DFT results

| formula | space group | functional | result |
|---|---|---|---|
| K2NpO4 | I4/mmm | hybrid DFT (HSE06) | theoretical E_g 3.59 eV |
| LuUB8 | Cmmm | DFT (r2SCAN) | maximum on-site magnetic moment 1.78 μ_B; saturation magnetisation μ_0M_s 0.00 T; abs(P(E_F)) 0.0 %; energy by which FM order is favored over the best competing order -93 meV per magnetic atom |